the aqueous cleavage of the Si-N bond of Si(OH)2-NH in the ring Si(OH)2NH(SiH2NH)2 (a cluster model of silicon nitride) by water (helped by H3PO4), 3 further explicit waters, etchant at 1 mol/L, an alternative to the lowest path found, associative path; ωB97M-V/SMD//B3LYP-D4 (remark: this method missed its lab check; ωB97M-V's Si-N barriers are far below those from measured etch rates); Δ‡G at 25 °C (greatest increase from the reactants or any preceding local minimum) 45.5 kJ mol⁻¹
dried amorphous SiO2, with strained, exposed Si and 1.4 free OH per nm², C atom (in C6H16NSi; bonded to H, N and 2 C; one of 2 alike) of reacted SiH3(NiPr2) (split into C6H16NSi (on O) and H (on Si)), coverage 0.69 per nm²; r2SCAN+rVV10 (remark: one small patch, and a learned potential made the glass; the surface is metastable, as it has a lower form; other products may be lower); carbon–hydrogen bond length 1.09 Å; carbon–nitrogen bond length 1.47 Å; C–C bond length 1.53 Å; height above the topmost non-hydrogen atom of the adsorbate-free surface 2.1 Å
scandium trialuminide (Pm-3m, No. 221), W diffusion by exchange with a vacancy, on Al's site, paired with a vacancy of Al, rich limits set by the pure elements or spontaneous vacancies, ignoring other compounds; RPBE on r2SCAN geometries (remark: the same calculation in r2SCAN missed its lab check; diffusion in real samples may be far faster); activation energy for diffusion including vacancy formation in the aluminum-rich limit 3.38 eV; activation energy for diffusion including vacancy formation in the scandium-rich limit 2.79 eV
aqueous Si-O hydrolysis of low-k OSG (cluster model Si(CH3)2(OH)-OSiH3), 3 further explicit waters, in pure water, an alternative to the lowest path found, associative path; ωB97M-V/C-PCM//B3LYP-D4 (remark: this method missed its lab check); Δ‡G at 25 °C (greatest increase from the reactants or any preceding local minimum) 140.8 kJ mol⁻¹
HCl on the Ni/Si-terminated (111) surface of NiSi; detailed balance with unit sticking on rev-vdW-DF2 (remark: this method missed its lab check on binding energies); log10(k_des/s⁻¹) at 200 °C 11.5; log10(k_des/s⁻¹) at 300 °C 11.9; log10(k_des/s⁻¹) at 400 °C 12.1
isolated N⁰–Ne⁰ atom pair, lowest electronic state found, positive if the Ne end is positive; scalar-relativistic r2SCAN; net electric dipole at a pair distance of 0.7 Å 5.37 D; net electric dipole at a pair distance of 0.8 Å 5.00 D; net electric dipole at a pair distance of 0.9 Å 4.57 D; net electric dipole at a pair distance of 1 Å 4.18 D; net electric dipole at a pair distance of 1.1 Å 3.76 D; net electric dipole at a pair distance of 1.2 Å 3.30 D
gaseous tetrachlorooxomolybdenum (MoOCl4), Mo atom (bonded to O and 4 Cl), isolated molecule; r2SCAN ΔSCF on r2SCAN+rVV10 geometries (remark: its lab check passed, but lacked some of these elements; functionals disagree widely; less sure for a transition metal in a compound); core-level Mo 3d5/2 binding-energy shift (relative to Mo bonded to 6 C in gaseous hexacarbonylmolybdenum) 5.23 eV; initial-state part of the Mo 3d5/2 shift (relative to Mo bonded to 6 C in gaseous hexacarbonylmolybdenum) 4.94 eV; final-state (screening) part of the Mo 3d5/2 shift (relative to Mo bonded to 6 C in gaseous hexacarbonylmolybdenum) 0.29 eV
monoclinic (P21/c) HfO2 with Y on 12.5% of the cation sites, Ce on 6.25% of the cation sites and compensating vacancies on 3.12% of the O sites, stress-free, one quasi-random Hf26Y4Ce2O62 cell; r2SCAN+rVV10 (remark: not checked against measurements); computed energy gap (counting any defect levels) 2.12 eV
dissociation step *CCCCC → *CCCC + *C on the (111) facet of Rh; harmonic transition-state theory on optB88-vdW//rev-vdW-DF2 (remark: the same calculation in rev-vdW-DF2 missed its lab check on barriers); log10 of the rate constant of the forward reaction in s⁻¹ at 200 °C 0.4; log10 of the rate constant of the forward reaction in s⁻¹ at 300 °C 2.6; log10 of the rate constant of the forward reaction in s⁻¹ at 400 °C 4.1; log10 of the reverse reaction rate per site in s⁻¹ at unit coverages and 300 °C 1.2
Si-C bond breaking in the Si(CH2SiH3)2(OH)-CH2SiH3 model cluster for SiC or SiCO (etch species: HF2⁻, solvent: water), 3 further explicit waters, etchant at 1 mol/L, associative path; LC-ωPBE-D3(BJ)/SMD//B3LYP-D4 (remark: this method missed its lab check); Δ‡G at 25 °C (greatest increase from the reactants or any preceding local minimum) 172.2 kJ mol⁻¹; log₁₀(k_TST/s⁻¹) per bond (25 °C, [etchant] = 1 M) -17.4
reaction Hf(N(CH3)2)(NH)* → Hf(N(CH3)2)N* + H* on Hf/N-terminated HfN(100); optB88-vdW//rev-vdW-DF2 (remark: the same calculation in rev-vdW-DF2 missed its lab check; the program warned about an electronic state; the barrier may be too low, as DFT didn't follow the whole path); reaction barrier measured from the adsorbed reactant 1.22 eV
gas-phase dissociation Ti(SiMe3)Cl3⁻ → Ti(SiMe3)Cl2 + Cl⁻; ωB97M-V//ωB97X-D3(BJ) (remark: not checked against measurements); E_diss at 0 K 3.21 eV
Al(C2H5)2Cp adsorbed on Al/Ir-terminated IrAl(110); r2SCAN+rVV10//rev-vdW-DF2 (remark: the same calculation in rev-vdW-DF2 missed its lab check on binding energies); Gibbs free energy change on adsorption (harmonic) at 200 °C and 10 Pa -2.19 eV; Gibbs free energy change on adsorption (harmonic) at 300 °C and 10 Pa -1.84 eV; Gibbs free energy change on adsorption (harmonic) at 400 °C and 10 Pa -1.49 eV
anatase TiO2 supercell of 16 formula units with 2 Ti replaced by Gd and 1 O vacancy, lowest arrangement found, stress-free, space group P1, the ideal anatase cell's axes a ≤ b; DFT-PBEsol (remark: the same calculation in r2SCAN+rVV10 missed its lab check; the anatase cell is probably only metastable; the cell is polar, so this may be a frozen ferroelectric's response); ω_soft (E ∥ a) 252 cm⁻¹; frequency of the soft mode polarized along b 238 cm⁻¹; ω_soft (E ∥ c) 340 cm⁻¹; proportion of the ionic dielectric response along a arising from the soft phonon 0.12; soft-mode dielectric strength normalised to the sum over all polar phonons (E ∥ b) 0.13; soft-mode fraction of the ionic dielectric constant along c 0.17
a-InGaZnO4 at a low density of 5.24 g/cm³, In atom (with a share of the trapped electrons; neighbours O at 2.07, 2.12 and 2.23 Å; nearest metal Ga at 2.67 Å; 1.41 Å from the defect) at an O vacancy (charge 0; the missing O was bonded to 1 In, 1 Ga and 1 Zn; nearest metals In at 1.4 Å, Ga at 1.4 Å, Zn at 2.6 Å, Zn at 3.4 Å and Zn at 3.5 Å); DFT (r2SCAN) (remark: a learned potential made the glass); number of s electrons gained within the atom's sphere on introducing the defect 0.12
one N2 molecule on free-standing graphene with a divacancy whose 4 rim atoms are replaced by O; transition-state theory on r2SCAN+rVV10 (remark: not checked against measurements; rough, by a factor of ten or more; no tunnelling); base-10 logarithm of the membrane-crossing rate per opening in s⁻¹ from the gas phase at 1 bar and 25 °C -75.3; base-10 logarithm of the per-pore translocation prefactor in s⁻¹ from the gas phase at 1 bar and 25 °C 3.2; base-10 logarithm of the membrane-crossing rate per opening in s⁻¹ from the gas phase at 1 bar and 400 °C -30.9; base-10 logarithm of the per-pore translocation prefactor in s⁻¹ from the gas phase at 1 bar and 400 °C 3.9